Within SevenNet-0 (machine-learned potential), orthorhombic MoHfGe (space group #62) (+1% biaxial strain in the (010) plane, other dimensions held) is found to have an elastic strain energy of 4.082 meV atom⁻¹ and an avg. in-plane stress (+ = tension) of 3.667 GPa.
cubic Ru2TaMg (space group #225) was studied in rSCAN, where its density of states N(E) averaged over approximately E_F ± 0.2 eV equals 0.714 states/eV per atom and its avg. Fermi velocity v_F equals 4.252 10⁵ m/s.
triclinic H2InBr5 (space group #1) (on the lattice of H2GaBr5) was studied in DD-r2SCANH, where its computed electronic band gap equals 5.36 eV.
orthorhombic Cd2PbSe3 (space group #44) was studied in rev-vdW-DF2, where its electron effective mass m* equals 0.36 m₀.
Within optB88-vdW, Ta2NbIr (space group P42/mmc) (remark: doubtful: it includes the strain energy of another functional's geometry) is found to have an enthalpy of formation of -0.46 eV atom⁻¹.
rhombohedral BiKSeTe (space group #160) was studied in DFT (PBEsol), where its volume per atom equals 32.8 A^3/atom.
Within hybrid DFT (HSE06), cubic magnesium orthogermanate (Mg2GeO4) (space group #227) (remark: doubtful: it includes the strain energy of another functional's geometry) is found to have an enthalpy of formation of -2.47 eV atom⁻¹.
tetragonal ordered Cd0.5Zn0.5S0.5Se0.5 (space group #115) was studied in DFT (PBEsol), where its enthalpy of formation equals -0.66 eV atom⁻¹.
trigonal H2Hg2O3 (space group #164) (on the lattice of H2Cd2O3) was studied in r2SCAN+D3(BJ), where its average nearest-neighbour interatomic distance equals 1.559 Å and its average nearest-neighbor distance at the 6-coordinate Hg site equals 2.362 Å.
Within DFT-LDA, orthorhombic Cu3La4Ge (space group #25) (+0.8% biaxial strain in the (001) plane) is found to have a density of states N(E) averaged over approximately E_F ± 0.2 eV of 1.130 states/eV per atom.
Within hybrid DFT (HSE06), TlAlPAs (space group P-4m2) is found to have a softest optical mode frequency at q = 0 (negative if unstable) of 39.74 cm-1.
rhombohedral Zn2Cd2Be3S7 (space group #160) was studied in DFT (PBEsol), where its softest optical mode frequency at q = 0 (negative if unstable) equals 33.26 cm-1, its ⟨ε_∞⟩ equals 5.931, its directionally averaged lattice thermal conductivity κ_L at room temperature equals 9.351 W/(m·K), its in-plane (⊥ c) lattice thermal conductivity at room temperature equals 10.99 W/(m·K), its lattice contribution to the c-axis thermal conductivity at room temperature equals 6.073 W/(m·K) and its isotopically pure lattice thermal conductivity κ_pure at room temperature, averaged over x, y and z equals 9.757 W/(m·K).
cubic ordered Mg0.25Cd0.75O (space group #215) was studied in GAM (remark: without LO-TO splitting), where its highest phonon wavenumber at q = 0 (without LO–TO splitting) equals 468 cm-1.
Within r2SCANh, cubic AuScGe (space group #216) (-0.8% uniaxial strain along [111]) is found to have a computed electronic band gap of 0.64 eV.
tetragonal Au5ScSi (space group #123) was studied in DFT (PBEsol), where its bulk modulus B equals 138 GPa.
Within DFT (r2SCAN), monoclinic SnMnCu2OSe3 (space group #8) is found to have a softest optical mode frequency at q = 0 (negative if unstable) of 51.74 cm-1.